Relaxed structures from a DFT study of interstitial Fe in Al4Sb3As (P-43m)

They can include metastable forms and reference structures, such as a clean host or a free molecule. Learned potentials proposed many of the starting structures, and made any amorphous part.

A periodic cell (Al24As6FeSb18, atomic moments summing to 2.2 μB), relaxed in r2SCAN+rVV10 with forces of up to 0.21 eV/Å left:
49
Lattice="-6.0351 -6.0351 6.0351 -6.0351 6.0351 6.0351 -6.0351 0 -12.0703" pbc="T T T"
Al -7.485 -1.425 -10.582
Sb -9.052 0.02 -9.008
Al -10.621 -1.425 -7.436
Al -7.491 1.466 -7.429
As -12.072 -6.008 -5.986
Sb -9.058 -2.992 -5.98
As -12.071 0.017 -5.99
As -6.045 0.018 -5.985
Sb -9.062 3.037 -5.983
Al -10.624 -4.562 -4.533
Al -13.518 -1.426 -4.541
Al -7.477 -1.434 -4.531
Al -10.639 1.476 -4.535
Al -4.602 1.463 -4.531
Sb -12.078 -2.997 -2.961
Sb -6.033 -3.004 -2.964
Sb -15.087 0.02 -2.971
Sb -9.065 0.016 -2.977
Sb -3.01 0.016 -2.982
Sb -12.085 3.04 -2.968
Sb -6.057 3.014 -2.956
Al -16.656 -1.42 -1.394
Al -10.637 -1.427 -1.392
Al -4.57 -1.437 -1.411
Al -7.492 1.444 -1.379
Al -13.525 1.472 -1.396
Al -10.637 4.602 -1.402
As -6.012 0.011 0.048
Sb -9.057 -3.012 0.053
As -12.09 0.015 0.055
Fe -9.124 0.068 0.066
Sb -9.059 3.049 0.05
Al -13.526 -1.441 1.511
Al -7.468 -1.436 1.486
Al -10.637 1.471 1.499
Al -4.58 1.478 1.497
Al -7.466 4.601 1.492
Sb -6.03 -2.999 3.058
Sb -15.097 0.018 3.071
Sb -9.047 0.012 3.059
Sb -6.026 3.042 3.066
Al -7.484 -4.567 4.628
Al -10.631 -1.439 4.62
Al -13.517 1.462 4.635
Al -7.472 1.467 4.62
Sb -9.048 -2.992 6.076
As -12.062 0.019 6.078
Sb -9.045 3.029 6.075
Al -10.616 1.464 7.525

A periodic cell (Al24As6FeSb18, charge -1, atomic moments summing to 2.6 μB), relaxed in r2SCAN+rVV10 with forces of up to 0.29 eV/Å left:
49
Lattice="-6.0351 -6.0351 6.0351 -6.0351 6.0351 6.0351 -6.0351 0 -12.0703" pbc="T T T"
Al -7.504 1.381 -7.568
Sb -9.166 2.852 -6.152
Sb -9.057 -2.909 -6.07
As -6.05 0.007 -6.06
Al -10.654 -4.671 -4.667
Al -7.484 -1.403 -4.582
Al -10.701 1.375 -4.616
Al -4.604 1.433 -4.595
Sb -12.08 -3.053 -3.071
Sb -3.032 -0.064 -3.084
Sb -6.074 3.014 -3.053
Sb -6.061 -3.027 -3.031
Sb -9.098 -0.004 -3.016
Sb -12.114 2.985 -3.042
Al -13.663 1.355 -1.596
Al -10.679 -1.478 -1.478
Al -4.595 -1.457 -1.464
Al -7.503 1.437 -1.468
Al -10.691 4.52 -1.429
Al -15.817 -0.624 -0.626
Sb -9.091 -3.019 -0.009
As -12.075 0.007 0.01
As -6.068 -0.027 -0.032
As -0.092 -0.02 -0.028
Sb -9.051 3.005 -0.003
Fe -14.306 0.739 0.75
Al -13.69 -1.604 1.351
Al -7.51 -1.459 1.423
Al -10.614 1.447 1.444
Al -4.699 1.46 1.453
Al -7.414 4.473 1.485
Sb -3.056 -0.05 2.936
Sb -6.062 -3.069 2.967
Sb -9.054 -0.004 3
Sb -15.108 -0.037 3.128
Sb -5.852 3.122 3.114
Al -7.53 -4.637 4.525
Al -10.646 -1.453 4.548
Al -4.659 -1.443 4.517
Al -7.42 1.492 4.458
Al -13.517 1.446 4.618
Sb -9.119 -3.097 5.956
As -12.101 -0.035 6.017
As -6.105 -0.044 5.99
Sb -9.063 2.961 5.962
Al -7.522 -1.543 7.386
Al -10.644 1.417 7.411
Al -7.521 4.532 7.426
Sb -9.133 -0.123 8.901

A periodic cell (Al48As12FeSb36, charge +2, atomic moments summing to 3.6 μB), relaxed in r2SCAN+rVV10:
97
Lattice="6.0351 12.0703 6.0351 6.0351 6.0351 -12.0703 -6.0351 12.0703 -6.0351" pbc="T T T"
Al 1.369 19.492 -16.731
Sb 0.007 15.096 -15.086
Fe 3.014 21.132 -15.088
Al 4.566 13.528 -13.537
Al 1.422 16.67 -13.495
Al 4.638 19.532 -13.459
As 6.018 12.081 -12.085
Sb 3.012 15.098 -12.076
As -0.019 18.094 -12.053
Sb 3.019 21.128 -12.061
As 6.058 18.078 -12.045
Al 4.58 10.637 -10.654
Al 1.442 13.511 -10.631
Al -1.471 16.633 -10.617
Al 4.583 16.639 -10.612
Al 1.424 19.527 -10.618
Al 4.619 22.713 -10.608
Sb 6.046 9.05 -9.059
Sb 3.023 12.066 -9.059
Sb -0.005 15.08 -9.05
Sb 3.029 18.114 -9.054
Sb 0.013 21.13 -9.054
Sb 3.022 24.136 -9.054
Sb 6.052 15.075 -9.047
Sb 6.036 21.117 -9.047
Al 4.584 7.458 -7.468
Al 1.454 10.601 -7.504
Al -1.434 13.494 -7.483
Al 4.569 13.53 -7.492
Al 1.459 16.645 -7.502
Al 7.484 16.663 -7.481
Al 4.59 19.558 -7.471
Al 10.602 19.569 -7.502
Al 1.456 22.695 -7.475
Al 7.479 22.696 -7.477
Al 4.595 25.586 -7.482
Al 7.422 10.653 -7.407
As 0.017 12.061 -6.052
As 0.034 18.138 -6.07
As 12.025 18.061 -6.077
As 0 6.033 -6.034
Sb 3.019 9.047 -6.039
Sb -3.017 9.058 -6.029
As 6.001 12.098 -6.004
Sb -3.026 15.083 -6.015
Sb 3.019 15.1 -6.026
Sb 9.044 15.07 -6.05
As 6.036 18.101 -6.035
Sb 3.021 21.128 -6.031
Sb 9.045 21.117 -6.033
As 6.031 24.137 -6.034
Al 1.439 7.479 -4.591
Al -1.426 10.631 -4.616
Al 4.569 10.61 -4.573
Al 1.458 13.494 -4.614
Al 7.492 13.527 -4.568
Al 10.603 16.632 -4.58
Al -1.373 16.689 -4.649
Al 4.597 16.661 -4.58
Al 1.468 19.563 -4.574
Al 7.476 19.551 -4.588
Al 4.588 22.697 -4.582
Sb 3.009 6.029 -3.014
Sb -0.007 9.064 -3.02
Sb -3.018 12.104 -3.023
Sb 3.015 12.079 -3.004
Sb 0.007 15.087 -3.015
Sb 6.04 15.095 -3.014
Sb -3.015 18.061 -3.014
Sb 3.019 18.102 -3.011
Sb 9.053 18.107 -3.026
Sb -0.013 21.108 -3.024
Sb 6.025 21.113 -3.023
Sb 3.008 24.142 -3.015
Al 4.576 7.493 -1.467
Al 1.455 22.669 -1.464
Al 1.419 4.603 -1.448
Al 1.459 10.606 -1.45
Al 4.601 13.522 -1.445
Al 1.464 16.678 -1.416
Al 7.486 16.664 -1.444
Al -1.425 19.539 -1.425
Al 4.59 19.553 -1.439
Sb 3.026 9.044 0.012
As 6.037 12.066 0.001
Sb 3.024 15.082 0.002
Sb 9.046 15.077 -0.012
As 0.016 18.111 0.015
Al 1.43 7.469 1.423
Al 4.591 10.627 1.449
Al 7.483 13.516 1.442
Al 4.593 16.66 1.448
Al 1.459 13.529 1.459
Al 1.463 19.562 1.465
Sb 3.014 12.064 3.013
Sb 6.039 15.082 3.015
Sb 3.015 18.092 3.016

A periodic cell (Al48As12FeSb36, atomic moments summing to 2.2 μB), relaxed in r2SCAN+rVV10:
97
Lattice="6.0351 12.0703 6.0351 6.0351 6.0351 -12.0703 -6.0351 12.0703 -6.0351" pbc="T T T"
Al 1.438 16.654 -13.508
Sb 3.013 15.083 -12.067
As -0.007 18.09 -12.06
Sb 3.017 21.111 -12.063
Al 4.592 10.621 -10.632
Al 1.446 13.509 -10.622
Al -1.457 16.644 -10.614
Al 4.587 16.657 -10.626
Al 1.439 19.535 -10.619
Al 4.596 22.689 -10.627
Sb 3.023 12.063 -9.057
Sb -0.001 15.079 -9.05
Sb 6.033 15.082 -9.057
Sb 6.032 21.114 -9.052
Sb 3.019 24.127 -9.055
Sb 6.027 9.045 -9.05
Sb 3.012 18.09 -9.048
Sb -0.004 21.108 -9.048
Sb 6.034 27.153 -9.05
Al 4.589 7.464 -7.472
Al 1.457 10.608 -7.491
Al 7.507 10.591 -7.504
Al -1.438 13.499 -7.48
Al 4.598 13.503 -7.484
Al 1.442 16.646 -7.472
Al 7.486 16.648 -7.487
Al 4.582 19.544 -7.482
Al 1.447 22.68 -7.483
Al 7.479 22.683 -7.481
Al 4.586 25.577 -7.483
As 6.055 12.043 -6.051
Sb 3.02 9.043 -6.034
As -6.019 12.079 -6.018
As 0.01 12.054 -6.042
Sb -3.016 15.078 -6.044
Sb 3.022 15.073 -6.038
Sb 9.057 15.082 -6.035
As -0.017 18.077 -6.014
As 6.034 18.093 -6.038
Sb 3.012 21.11 -6.031
Sb 9.052 21.117 -6.034
As 6.034 24.131 -6.034
Sb 3.015 27.148 -6.035
Al 1.448 7.473 -4.588
Al -1.438 10.619 -4.597
Al 4.598 10.611 -4.592
Al -4.566 13.535 -4.565
Al 1.452 13.498 -4.597
Al 7.488 13.503 -4.595
Al -1.471 16.624 -4.563
Al 4.587 16.646 -4.588
Al 10.628 16.656 -4.588
Al 1.439 19.539 -4.582
Al 7.481 19.543 -4.59
Al 4.584 22.683 -4.588
Sb 3.012 6.027 -3.011
Sb 0.002 9.047 -3.022
Sb -3.018 12.056 -3.018
Sb 3.022 12.054 -3.023
Fe -3.01 15.082 -3.028
Sb 0.011 15.076 -3.02
Sb 6.04 15.076 -3.023
Sb 3.015 18.093 -3.016
Sb 9.053 18.098 -3.018
Sb -0.001 21.118 -3.012
Sb 6.034 21.113 -3.02
Sb 3.017 24.133 -3.017
Al -1.454 7.483 -1.453
Al -1.467 13.532 -1.47
Al 4.588 13.509 -1.453
Al 1.437 4.586 -1.442
Al 4.586 7.467 -1.437
Al 1.443 10.621 -1.448
Al 7.482 16.648 -1.45
Al 1.444 16.655 -1.438
Al -1.441 19.543 -1.441
Al 4.587 19.542 -1.448
Al 1.447 22.692 -1.441
As -0.006 6.035 -0.005
Sb 3.014 9.047 -0.003
As -0.015 12.078 -0.015
As 6.032 12.058 -0.001
Sb 3.018 15.078 -0.003
As 0.005 18.103 0.006
As 6.035 18.095 -0.001
Sb 3.021 21.118 -0.001
Al 1.44 7.476 1.44
Al 1.442 13.512 1.442
Al 7.48 13.508 1.447
Al 4.589 16.647 1.445
Al 4.584 10.613 1.45
Al 1.453 19.551 1.454
Sb 3.016 6.034 3.016
Sb 3.018 12.07 3.017
Sb 6.036 15.081 3.018
Sb 3.018 18.094 3.018
Al 4.593 13.512 4.594

A periodic cell (Al48As12FeSb36, charge +1, atomic moments summing to 2.9 μB), relaxed in r2SCAN+rVV10:
97
Lattice="6.0351 12.0703 6.0351 6.0351 6.0351 -12.0703 -6.0351 12.0703 -6.0351" pbc="T T T"
Sb 3.017 18.081 -15.084
Fe 3.013 21.126 -15.075
Sb 3.007 24.11 -15.072
Al 1.425 16.646 -13.498
As 6.029 6.033 -12.064
Sb 3.015 15.085 -12.068
As -0.012 18.09 -12.061
As 6.036 18.099 -12.05
Sb 3.008 21.133 -12.108
Al 4.592 10.629 -10.64
Al 1.446 13.508 -10.623
Al -1.463 16.637 -10.618
Al 4.579 16.647 -10.611
Al 1.438 19.539 -10.638
Al 7.488 19.559 -10.611
Al 4.6 22.698 -10.632
Al 7.492 25.591 -10.61
Sb 3.019 6.036 -9.056
Sb 3.025 12.062 -9.055
Sb 0 15.081 -9.05
Sb 6.045 15.082 -9.05
Sb 3.014 18.111 -9.053
Sb 0.011 21.117 -9.054
Sb 6.027 21.12 -9.053
Sb 3.017 24.126 -9.058
Sb 9.049 24.129 -9.052
Sb 6.056 9.065 -9.04
Sb 9.055 18.104 -9.049
Sb 6.032 27.153 -9.05
Al 4.593 7.464 -7.476
Al 1.453 10.604 -7.497
Al -1.433 13.494 -7.489
Al 4.569 13.534 -7.488
Al 1.438 16.659 -7.483
Al 7.484 16.66 -7.48
Al 4.584 19.553 -7.477
Al 10.619 19.559 -7.482
Al 1.45 22.688 -7.477
Al 7.477 22.691 -7.479
Al 4.587 25.576 -7.484
Al 7.408 10.69 -7.42
Sb -3.022 15.088 -6.059
As 0 6.033 -6.031
Sb 3.022 9.046 -6.04
Sb -3.019 9.051 -6.033
As 0.011 12.056 -6.046
As 5.992 12.109 -5.986
Sb 3.01 15.099 -6.029
Sb 9.054 15.083 -6.042
As -0.003 18.113 -6.028
As 6.034 18.103 -6.035
Sb 3.015 21.12 -6.03
Sb 9.05 21.119 -6.032
As 6.031 24.134 -6.031
Al 1.447 7.479 -4.59
Al -1.429 10.615 -4.607
Al 4.568 10.609 -4.565
Al -4.577 13.501 -4.602
Al 1.451 13.498 -4.605
Al 7.494 13.535 -4.566
Al -1.431 16.64 -4.604
Al 10.62 16.65 -4.581
Al 4.592 16.659 -4.583
Al 1.449 19.559 -4.573
Al 7.479 19.55 -4.586
Al 4.584 22.69 -4.583
Sb 3.016 6.032 -3.017
Sb 0.001 9.054 -3.018
Sb 3.009 12.075 -3.004
Sb 0.02 15.085 -3.01
Sb 6.035 15.095 -3.009
Sb 3.018 18.105 -3.016
Sb -0.009 21.122 -3.011
Sb 6.027 21.113 -3.02
Sb 3.011 24.137 -3.015
Al 1.422 4.603 -1.46
Al -1.461 7.486 -1.46
Al 4.582 7.483 -1.451
Al -1.419 13.484 -1.456
Al 1.444 10.617 -1.44
Al 4.592 13.52 -1.444
Al 1.46 16.675 -1.427
Al 7.486 16.662 -1.442
Al -1.436 19.543 -1.435
Al 4.588 19.549 -1.442
Al 1.447 22.689 -1.442
As -0.009 6.041 -0.009
Sb 3.019 9.048 0.009
As 6.035 12.065 0
Sb 3.018 15.084 0.003
Sb 9.048 15.075 -0.008
As 0.009 18.109 0.008
Al 1.438 7.47 1.437
Al 7.482 13.514 1.447
Al 4.588 16.657 1.447
Al 4.587 10.625 1.451
Sb 6.032 15.082 3.014

A periodic cell (Al24As6FeSb18, charge +2, atomic moments summing to 3.5 μB), relaxed in r2SCAN+rVV10 with forces of up to 0.11 eV/Å left:
49
Lattice="-6.0351 -6.0351 6.0351 -6.0351 6.0351 6.0351 -6.0351 0 -12.0703" pbc="T T T"
Al -7.418 -1.403 -10.622
Sb -8.993 0.027 -9.046
Al -10.501 -1.495 -7.522
Al -7.413 1.455 -7.473
Al -10.631 4.549 -7.406
As -12.014 -5.999 -6.023
Sb -8.985 -3.015 -6.002
As -12.012 0.015 -6.03
As -5.989 0.019 -6.008
Sb -8.97 3.041 -6.03
Al -10.567 -4.577 -4.559
Al -13.467 -1.493 -4.569
Al -7.416 -1.436 -4.568
Fe -13.448 1.465 -4.57
Al -10.49 1.451 -4.568
Al -4.536 1.46 -4.555
Sb -11.999 -3.001 -2.988
Sb -15.067 -0.011 -2.97
Sb -8.99 -0.014 -2.985
Sb -2.965 0.002 -2.992
Sb -11.978 3.058 -2.977
Al -4.618 -1.388 -1.479
Al -10.556 -1.447 -1.412
Al -13.448 1.434 -1.392
Al -7.43 1.47 -1.441
Al -10.504 4.658 -1.351
Sb -9.003 -3.02 0.028
As -12.002 -0.003 0.022
As -6 0.021 0.026
Sb -8.993 3.01 0.03
Al -4.533 1.454 1.447
Al -13.452 -1.433 1.477
Al -7.439 -1.438 1.451
Al -10.574 1.461 1.469
Al -7.441 4.606 1.46
Sb -12.016 -3.007 3.035
Sb -5.999 -3.006 3.03
Sb -15.037 0.007 3.026
Sb -9.015 -0.011 3.023
Sb -12.037 3.007 3.032
Sb -5.975 3.038 3.01
Al -7.44 1.459 4.527
Al -7.443 -4.578 4.599
Al -10.583 -1.436 4.6
Al -13.48 1.459 4.611
Sb -9.012 -3.004 6.034
As -12.031 0.001 6.039
Sb -9.031 3.049 6.023
Al -10.62 1.435 7.494

A periodic cell (Al24As6FeSb18, charge +2, atomic moments summing to 3.5 μB), relaxed in r2SCAN+rVV10 with forces of up to 0.12 eV/Å left:
49
Lattice="-6.0351 -6.0351 6.0351 -6.0351 6.0351 6.0351 -6.0351 0 -12.0703" pbc="T T T"
Al -7.44 -1.391 -10.552
Al -10.632 -1.468 -7.464
Al -7.51 1.446 -7.472
Al -10.631 4.572 -7.463
Sb -9.077 -3.055 -6.022
As -12.073 -0.03 -6.012
As -6.054 -0.008 -6.036
Sb -9.077 3.002 -6.021
Al -7.594 -1.373 -4.652
Al -10.656 -4.59 -4.561
Al -13.53 -1.455 -4.568
Al -10.637 1.435 -4.581
Al -4.64 1.419 -4.559
Sb -12.1 -3.028 -3
Sb -6.116 -2.997 -3.048
Sb -15.102 -0.021 -3.001
Sb -9.094 -0.01 -2.981
Sb -3.06 -0.008 -2.984
Sb -12.089 2.989 -3.011
Sb -6.09 2.997 -3.014
Al -10.66 -1.471 -1.43
Al -4.622 -1.45 -1.396
Al -13.536 1.436 -1.438
Al -7.512 1.428 -1.432
Al -10.663 4.569 -1.44
As -12.109 -0.026 0.013
As -6.067 -0.003 0.026
Sb -9.094 2.998 0.004
Sb -9.107 -3.02 0.058
Al -7.469 -1.486 1.446
Al -10.656 1.403 1.431
Al -13.555 -1.462 1.453
Al -4.595 1.427 1.459
Al -7.578 4.516 1.527
Sb -6.066 -3.031 3.048
Sb -15.124 -0.027 3.024
Sb -9.063 -0.015 3.046
Sb -3.047 -0.011 3.039
Sb -6.028 3.007 3.021
Al -7.504 -4.612 4.618
Al -10.636 -1.55 4.588
Al -13.633 1.435 4.621
Al -7.429 1.431 4.613
Fe -10.784 1.515 4.649
As -6.04 6.025 6.038
Sb -9.053 -3.037 6.068
As -12.097 -0.046 6.052
Sb -9.011 3.009 6.075
Al -10.638 1.445 7.548

A periodic cell (Al24As6FeSb18, atomic moments summing to 2.2 μB), relaxed in r2SCAN+rVV10:
49
Lattice="-6.0351 -6.0351 6.0351 -6.0351 6.0351 6.0351 -6.0351 0 -12.0703" pbc="T T T"
Al -10.592 -1.493 -7.453
Al -7.486 1.383 -7.489
Sb -9.032 -3.074 -6.012
As -12.061 -0.055 -6.024
As -6.038 -0.044 -6.038
Sb -9.07 2.936 -6.045
Al -4.667 1.544 -4.667
Al -10.621 -4.658 -4.605
Al -13.487 -1.507 -4.577
Al -7.465 -1.495 -4.576
Al -10.627 1.389 -4.576
Al -13.51 4.537 -4.588
Sb -3.083 0.039 -3.08
Sb -12.065 -3.108 -3.03
Sb -9.081 -0.086 -3.01
Sb -12.067 2.965 -3.009
Sb -6.083 2.989 -2.851
Al -4.564 -1.454 -1.456
Al -13.544 1.396 -1.473
Al -10.641 -1.571 -1.442
Al -7.531 1.322 -1.407
Al -10.62 4.54 -1.442
Sb -8.876 -3.05 -0.039
As -12.047 0.032 0.019
As -5.996 -0.027 0.025
Sb -9.027 2.992 0.002
Fe -11.036 -1.952 1.017
Al -13.509 -1.572 1.42
Al -7.395 -1.484 1.476
Al -4.575 1.434 1.465
Al -10.59 1.454 1.475
Al -7.5 4.585 1.467
Sb -15.086 -0.089 2.983
Sb -9.056 -0.076 3.013
Sb -3.024 -0.056 3.009
Sb -12.058 2.986 3.047
Sb -6.061 2.981 3.018
Sb -6.002 -3.066 3.065
Al -13.481 1.321 4.532
Al -7.5 -4.647 4.568
Al -7.477 1.389 4.595
Al -4.598 4.522 4.591
Al -10.604 -1.479 4.667
Sb -9.041 2.985 6.021
As -6.043 5.979 6.015
Sb -9.017 -3.065 6.054
As -12.05 -0.022 6.076
Al -10.599 1.433 7.499
Sb -9.054 -0.077 9.048

A periodic cell (Al24As6FeSb18, charge +1, atomic moments summing to 2.9 μB), relaxed in r2SCAN+rVV10:
49
Lattice="-6.0351 -6.0351 6.0351 -6.0351 6.0351 6.0351 -6.0351 0 -12.0703" pbc="T T T"
Sb -9.008 -0.014 -9.028
Al -10.605 -1.444 -7.476
Al -7.451 1.468 -7.479
Sb -9.059 -3.062 -6.061
As -12.026 -0.003 -6.009
As -6.004 -0.007 -6.038
Sb -9.021 3.022 -6.037
As -12.046 6.019 -6.011
Al -7.462 -1.521 -4.68
Al -10.599 -4.61 -4.562
Al -13.473 -1.443 -4.562
Al -10.558 1.448 -4.582
Al -4.537 1.443 -4.593
Al -13.483 4.571 -4.567
Sb -12.015 -3.009 -3.003
Sb -15.058 -0.009 -3
Sb -8.955 -0.01 -3.008
Fe -6.092 0.015 -3.022
Sb -2.983 -0.006 -2.988
Sb -12.026 2.995 -3.006
Sb -6.011 3.006 -2.993
Al -10.581 4.578 -1.459
Al -10.562 -1.454 -1.426
Al -4.541 -1.466 -1.397
Al -16.635 -1.446 -1.435
Al -13.474 1.428 -1.443
Al -7.448 1.491 -1.33
Sb -9.01 -3.02 0.024
As -12.022 -0.008 0.01
Sb -9.056 3.033 0.043
As -6.003 -0.006 0.05
Al -13.484 -1.462 1.438
Al -7.465 -1.46 1.496
Al -10.591 1.43 1.472
Al -4.537 1.452 1.49
Al -7.447 4.575 1.465
Sb -6.014 -3.034 3.043
Sb -15.036 -0.008 3.024
Sb -12.053 3.016 3.034
Sb -6.014 3.009 3.044
Sb -9.035 -0.007 3.056
Al -7.454 -4.584 4.638
Al -10.581 -1.469 4.633
Al -13.493 1.432 4.621
Al -7.448 1.437 4.618
Sb -9.014 -3.02 6.078
As -12.042 -0.011 6.058
Sb -9.023 2.996 6.068
Al -10.6 1.434 7.512

A periodic cell (Al24As6FeSb18, charge +1, atomic moments summing to 2.9 μB), relaxed in r2SCAN+rVV10 with forces of up to 0.26 eV/Å left:
49
Lattice="-6.0351 -6.0351 6.0351 -6.0351 6.0351 6.0351 -6.0351 0 -12.0703" pbc="T T T"
Fe -6.198 -0.13 -8.919
Al -7.546 1.477 -7.419
Sb -9.112 -3.055 -6.035
As -6.097 -0.034 -6.031
Sb -9.144 3.019 -6.035
Al -10.684 -4.632 -4.608
Al -7.561 -1.485 -4.585
Al -10.682 1.43 -4.596
Al -4.623 1.433 -4.604
Sb -3.052 -0.037 -3.058
Sb -6.1 -3.052 -3.039
Sb -12.132 -3.044 -3.033
Sb -9.124 -0.022 -3.024
Sb -12.147 3.024 -3.036
Sb -6.091 2.992 -3.043
Al -4.643 -1.467 -1.498
Al -13.585 1.425 -1.454
Al -7.521 1.413 -1.476
Al -10.67 -1.481 -1.445
Al -10.632 4.535 -1.392
Sb -9.097 -3.035 -0.008
As -12.128 -0.021 -0.02
As -6.063 -0.025 -0.032
Sb -9.085 2.951 0.008
Al -13.565 -1.476 1.419
Al -7.517 -1.457 1.415
Al -10.682 1.406 1.446
Al -4.597 1.425 1.398
Al -7.512 4.553 1.418
Sb -6.061 -3.021 2.973
Sb -15.141 -0.039 3.011
Sb -9.097 -0.037 2.992
Sb -3.011 -0.04 2.984
Sb -6.057 2.973 2.976
Al -7.531 -4.584 4.519
Al -7.51 1.406 4.538
Al -4.617 4.565 4.514
Al -10.674 -1.472 4.555
Al -4.611 -1.483 4.571
Al -13.574 1.431 4.588
Sb -9.089 -3.038 5.984
As -12.116 -0.029 6.006
As -6.061 -0.02 6
Sb -9.126 2.955 5.952
As -6.081 6.012 5.961
Al -7.542 4.529 7.317
Al -7.522 -1.479 7.42
Al -10.669 1.416 7.457
Sb -9.071 -0.023 9.001

A periodic cell (Al24As6FeSb18, charge +2, net moment 4 μB), relaxed in HSE06:
49
Lattice="-6.0351 -6.0351 6.0351 -6.0351 6.0351 6.0351 -6.0351 0 -12.0703" pbc="T T T"
Sb -9.037 -0.024 -9.05
Al -7.489 1.429 -7.48
As -5.999 0.004 -6.073
Sb -9.063 -3.036 -6.012
Sb -9.04 3.008 -6.031
Al -10.702 -4.682 -4.663
Al -7.429 -1.406 -4.624
Al -10.64 1.439 -4.619
Al -4.58 1.434 -4.599
Sb -12.048 -3.035 -3.03
Fe -9.04 -3.029 -3.027
Sb -15.065 -0.014 -3.01
Sb -9.04 0.003 -3.027
Sb -3.012 -0.013 -3.047
Sb -12.062 3.008 -3.029
Al -13.498 1.435 -1.458
Al -10.613 4.561 -1.462
Al -10.652 -1.4 -1.427
Al -4.574 -1.431 -1.446
Al -7.437 1.439 -1.437
Sb -9.017 -3.033 -0.046
As -12.082 0.007 0.02
As -6.003 0.005 -0.002
Sb -9.037 3.007 -0.024
Al -13.501 -1.474 1.444
Al -7.437 -1.437 1.429
Al -10.588 1.429 1.425
Al -4.559 1.445 1.459
Al -7.477 4.552 1.452
Sb -12.05 -3.028 3.008
Sb -6.021 -3.03 3.007
Sb -15.075 0.015 3.008
Sb -9.04 -0.023 2.993
Sb -12.062 3 3.012
Sb -6.022 2.999 3.007
Al -7.492 -4.584 4.559
Al -10.573 -1.486 4.575
Al -4.605 -1.436 4.584
Al -13.409 1.355 4.64
Al -7.484 1.445 4.556
Al -4.565 4.552 4.562
Sb -9.022 -3.035 6.048
As -6.04 0.005 6.017
Sb -9.056 3.001 6.003
As -6.076 5.972 5.977
As -12.003 -0.064 6.072
Al -7.467 -1.433 7.461
Al -10.585 1.45 7.491
Al -7.503 4.549 7.475

A periodic cell (Al24As6FeSb18, charge +1, net moment 3 μB), relaxed in HSE06 with forces of up to 0.12 eV/Å left:
49
Lattice="-6.0351 -6.0351 6.0351 -6.0351 6.0351 6.0351 -6.0351 0 -12.0703" pbc="T T T"
Sb -9.04 -0.022 -9.058
Al -7.484 1.419 -7.479
Al -10.604 4.568 -7.494
Sb -9.044 -3.036 -6.064
As -6.02 -0.016 -6.044
Sb -9.041 3.003 -6.04
Al -10.63 -4.605 -4.612
Al -7.481 -1.449 -4.612
Al -10.626 1.437 -4.613
Al -4.57 1.434 -4.608
Sb -12.073 -3.034 -3.016
Fe -9.036 -3.03 -3.022
Sb -15.07 -0.019 -3.024
Sb -9.039 0.009 -3.02
Sb -3.005 -0.008 -3.034
Sb -12.058 3.005 -3.033
Al -10.645 -1.425 -1.457
Al -4.578 -1.442 -1.453
Al -13.495 1.427 -1.471
Al -10.621 4.561 -1.45
Al -7.447 1.447 -1.444
Sb -9.027 -3.035 -0.051
As -12.07 -0.005 0.006
As -6.011 0.001 -0.004
Sb -9.042 3.003 -0.01
Al -13.501 -1.475 1.438
Al -7.457 -1.454 1.419
Al -10.608 1.434 1.436
Al -4.561 1.446 1.452
Al -7.476 4.558 1.452
Sb -12.046 -3.032 3.001
Sb -6.026 -3.028 3.002
Sb -15.073 -0.01 3.016
Sb -9.039 -0.021 2.991
Sb -12.073 3 3.018
Sb -6.018 3.005 3.011
Al -7.472 -4.59 4.574
Al -10.585 -1.479 4.571
Al -4.598 -1.447 4.576
Al -13.443 1.364 4.617
Al -7.482 1.445 4.559
Sb -9.028 -3.032 6.035
As -6.035 0 6.015
Sb -9.046 3.01 6.011
As -6.03 6.014 6.021
As -12.016 -0.049 6.061
Al -7.465 -1.448 7.463
Al -10.59 1.453 7.485
Al -7.482 4.565 7.471

A periodic cell (Al24As6FeSb18, net moment 2 μB), relaxed in HSE06:
49
Lattice="-6.0351 -6.0351 6.0351 -6.0351 6.0351 6.0351 -6.0351 0 -12.0703" pbc="T T T"
Al -7.483 -1.446 -10.615
Sb -9.054 0 -9.047
Al -7.486 1.429 -7.463
As -12.06 -6.022 -6.017
Sb -9.052 -3.025 -6.049
As -6.054 -0.026 -6.011
Sb -9.054 3.015 -6.033
Al -10.603 -4.569 -4.564
Al -7.505 -1.484 -4.56
Al -10.629 1.447 -4.59
Al -4.596 1.432 -4.582
Sb -12.088 -3.026 -3.011
Fe -9.044 -3.02 -3.03
Sb -9.052 0.005 -3.016
Sb -3.012 0.003 -3.014
Sb -12.072 3.016 -3.015
Sb -6.03 3.015 -3.015
Al -10.599 -1.481 -1.47
Al -16.652 -1.442 -1.441
Al -4.583 -1.439 -1.443
Al -13.505 1.432 -1.449
Al -7.473 1.446 -1.441
Al -10.631 4.583 -1.436
Sb -9.051 -3.026 0.013
As -12.052 -0.025 -0.016
As -6.027 0.007 0.009
Sb -9.05 3.015 0.001
Al -13.508 -1.455 1.442
Al -7.475 -1.443 1.448
Al -10.616 1.43 1.433
Al -7.486 4.59 1.445
Al -4.578 1.462 1.461
Sb -6.034 -3.017 3.019
Sb -15.086 -0.017 3.02
Sb -9.049 -0.001 3.015
Sb -12.048 3.008 3.017
Sb -6.033 3.031 3.02
Al -7.481 -4.581 4.592
Al -10.62 -1.446 4.585
Al -4.594 -1.441 4.591
Al -13.531 1.462 4.569
Al -7.489 1.462 4.579
Sb -9.051 -3.011 6.036
As -12.078 0.012 6.024
As -6.042 0.007 6.032
Sb -9.052 3.024 6.037
Al -7.484 -1.441 7.483
Al -10.62 1.455 7.483
Sb -9.055 0.003 9.052
